Rb2NaLuI6 (space group Fm-3m)
functional: r2SCAN+rVV10
Rb 4p electron count per atom (filled states): 6.0
occupied Rb 4p band center relative to the valence band maximum: -10.46 eV
Lu 5d electron count per atom (filled states): 2.0
Lu 4f electron count per atom (filled states): 14
occupied Lu 4f band center relative to the valence band maximum: -4.28 eV
I 5p electron count per atom (filled states): 5.5